Calculated properties

We ran DFT-r2SCAN on W6Mo [R-3, no. 148] and found that its elastic constant (C11) is 518 GPa, its elastic constant (C12) is 206 GPa, its elastic constant (C13) is 216 GPa, its elastic constant (C33) is 508 GPa, its elastic constant (C44) is 165 GPa and its elastic constant (C14) is -7.8 GPa.
We ran DFT-r2SCAN on Y4GeS3 [I4/mmm, no. 139] and found that its elastic constant (C11) is 217 GPa, its elastic constant (C12) is 26.2 GPa, its elastic constant (C13) is 26.0 GPa, its elastic constant (C33) is 209 GPa, its elastic constant (C44) is 42.2 GPa and its elastic constant (C66) is 44.0 GPa.
We ran DFT-r2SCAN on Nb2V2C3 [C2/m, no. 12] and found that its elastic constant (C44) is 153 GPa, its elastic constant (C55) is 106 GPa, its elastic constant (C66) is 213 GPa, its elastic constant (C15) is 31.8 GPa, its elastic constant (C25) is -26.0 GPa and its elastic constant (C35) is 14.2 GPa.
When Rh2AuZn3 [P4/mmm, no. 123] is calculated with DFT-r2SCAN, the elastic constant (C11) is 214 GPa, the elastic constant (C12) is 158 GPa, the elastic constant (C13) is 137 GPa, the elastic constant (C33) is 250 GPa, the elastic constant (C44) is 79.2 GPa and the elastic constant (C66) is 100 GPa.
When TiIr5Al4 [P4/mmm, no. 123] is calculated with DFT-r2SCAN, the elastic constant (C11) is 459 GPa, the elastic constant (C12) is 124 GPa, the elastic constant (C13) is 177 GPa, the elastic constant (C33) is 383 GPa, the elastic constant (C44) is 126 GPa and the elastic constant (C66) is 127 GPa.
We ran DFT-r2SCAN on TiSnBi [Fddd] and found that its elastic constant (C11) is 139 GPa, its elastic constant (C12) is 56.3 GPa, its elastic constant (C13) is 44.6 GPa, its elastic constant (C22) is 131 GPa, its elastic constant (C23) is 53.8 GPa and its elastic constant (C33) is 163 GPa.
We ran DFT-r2SCAN on InGeTaS5 [P-1, no. 2] and found that its elastic constant (C24) is 4.8 GPa, its elastic constant (C25) is -3.4 GPa, its elastic constant (C26) is 13.8 GPa, its elastic constant (C34) is 4.0 GPa, its elastic constant (C35) is -16.9 GPa and its elastic constant (C36) is -1.7 GPa.
We ran DFT-r2SCAN on Mg3NbRh4 [Pmmm, no. 47] and found that its elastic constant (C11) is 224 GPa, its elastic constant (C12) is 103 GPa, its elastic constant (C13) is 110 GPa, its elastic constant (C22) is 232 GPa, its elastic constant (C23) is 88.6 GPa and its elastic constant (C33) is 228 GPa.
We ran DFT-r2SCAN on Ba2Sn3O8 [C2/m] and found that its elastic constant (C44) is 48.7 GPa, its elastic constant (C55) is 52.1 GPa, its elastic constant (C66) is 16.1 GPa, its elastic constant (C15) is 1.5 GPa, its elastic constant (C25) is -2.0 GPa and its elastic constant (C35) is -13.7 GPa.
We ran DFT-r2SCAN on W3Mo5 [Cmmm, no. 65] and found that its elastic constant (C44) is 171 GPa, its elastic constant (C55) is 122 GPa and its elastic constant (C66) is 123 GPa.
When MgMn3Rh3P4 [P-6m2, no. 187] is calculated with DFT-r2SCAN, the elastic constant (C11) is 265 GPa, the elastic constant (C12) is 93.9 GPa, the elastic constant (C13) is 92.6 GPa, the elastic constant (C33) is 201 GPa and the elastic constant (C44) is 65.8 GPa.
We ran DFT-r2SCAN on SrGa2Ge2O8 [P21/c, no. 14] and found that its elastic constant (C11) is 121 GPa, its elastic constant (C12) is 51.4 GPa, its elastic constant (C13) is 60.8 GPa, its elastic constant (C22) is 119 GPa, its elastic constant (C23) is 49.9 GPa and its elastic constant (C33) is 81.9 GPa.
We ran r2SCAN+rVV10 on Y2AuTe [Cmcm] and found that its elastic constant (C44) is 40.0 GPa, its elastic constant (C55) is 71.0 GPa and its elastic constant (C66) is 24.0 GPa.
We ran r2SCAN+rVV10 on KC6HO4Cl2·2H2O [P21/c, no. 14] and found that its elastic constant (C11) is 47.6 GPa, its elastic constant (C12) is 17.4 GPa, its elastic constant (C13) is 12.1 GPa, its elastic constant (C22) is 69.9 GPa, its elastic constant (C23) is 11.4 GPa and its elastic constant (C33) is 29.4 GPa.
We ran DFT-r2SCAN on LaY3Pd4 [Pm] and found that its elastic constant (C11) is 123 GPa, its elastic constant (C12) is 83.0 GPa, its elastic constant (C13) is 59.5 GPa, its elastic constant (C22) is 116 GPa, its elastic constant (C23) is 72.9 GPa and its elastic constant (C33) is 101 GPa.
When Ba2PdF6 [Cmce, no. 64] is calculated with DFT-r2SCAN, the elastic constant (C11) is 92.9 GPa, the elastic constant (C12) is 49.1 GPa, the elastic constant (C13) is 48.9 GPa, the elastic constant (C22) is 75.2 GPa, the elastic constant (C23) is 52.0 GPa and the elastic constant (C33) is 75.4 GPa.
We ran DFT-r2SCAN on Ca3GaAlSi2 [Imm2] and found that its elastic constant (C11) is 143 GPa, its elastic constant (C12) is 19.5 GPa, its elastic constant (C13) is 27.7 GPa, its elastic constant (C22) is 88.4 GPa, its elastic constant (C23) is 24.8 GPa and its elastic constant (C33) is 122 GPa.
We ran DFT-r2SCAN on Ca2AgZn16 [R3m, no. 160] and found that its elastic constant (C11) is 141 GPa, its elastic constant (C12) is 51.6 GPa, its elastic constant (C13) is 46.4 GPa, its elastic constant (C33) is 155 GPa, its elastic constant (C44) is 35.9 GPa and its elastic constant (C14) is -2.4 GPa.
When K2NiPd2O6 [C2/m] is calculated with r2SCAN+U, the elastic constant (C46) is 13.7 GPa.
We ran r2SCAN+U on MgNiGe2O6 [C2/c, no. 15] and found that its elastic constant (C46) is 19.5 GPa.
When Hf2CuN [Cmcm, no. 63] is calculated with DFT-r2SCAN, the elastic constant (C11) is 333 GPa, the elastic constant (C12) is 96.2 GPa, the elastic constant (C13) is 105 GPa, the elastic constant (C22) is 307 GPa, the elastic constant (C23) is 104 GPa and the elastic constant (C33) is 382 GPa.
When Sr7Re4O19 [C2/m, no. 12] is calculated with DFT-r2SCAN, the elastic constant (C46) is 2.6 GPa.
We ran DFT-r2SCAN on La3MgPt [C2/m, no. 12] and found that its elastic constant (C44) is 13.6 GPa, its elastic constant (C55) is 18.5 GPa, its elastic constant (C66) is 1.6 GPa, its elastic constant (C15) is -6.0 GPa, its elastic constant (C25) is -1.8 GPa and its elastic constant (C35) is 0.4 GPa.
We ran DFT-r2SCAN on Mg2Rh5GaSi2 [P4/mbm, no. 127] and found that its elastic constant (C11) is 243 GPa, its elastic constant (C12) is 113 GPa, its elastic constant (C13) is 157 GPa, its elastic constant (C33) is 221 GPa, its elastic constant (C44) is 79.8 GPa and its elastic constant (C66) is 87.9 GPa.